## orthorhombic francium gold sulfide FrAuS2 (space group Cmcm)
r²SCAN+rVV10 results
average volume per atom: 38 A^3/atom

## EuMgNi2Ge2 (space group P-3m1)
DFT-r2SCAN results
D(EF): 0.59 per eV per atom